Calculated properties

| Formula | Space group | Method | Result |
|---|---|---|---|
| triclinic Ba₂MnN₃ | P1̄ | hybrid DFT (HSE06) | net spin moment 0.00 Bohr magnetons per atom |
| orthorhombic AgCu₂PTe₄ | Aem2 | PET-OMat-S (machine-learned potential) | K0 47 GPa |